Simulation summary

Ga1 Se1 Si1 [R-3m, no. 166], temperature: 300 / r2SCAN+rVV10 / largest principal value of the lattice thermal conductivity tensor at 300 K from r²SCAN with van der Waals interactions 33.6 W/m·K / average LTC at 300 K excluding isotope scattering, from r2SCAN Boltzmann transport calculations 25.30 W/m·K / 4-phonon to total scattering rate ratio for heat-carrying modes (phonon BTE, r2SCAN, 300 K) 10.0 % / phonon mean free path at 50% cumulative lattice thermal conductivity at 300 K (BTE, r2SCAN) 158.2 nm / lattice thermal conductivity along the a axis at 300 K from the Boltzmann transport equation with r2SCAN 33.61 W/m·K / phonon thermal conductivity along b at 300 K from r²SCAN Boltzmann transport calculations 33.61 W/m·K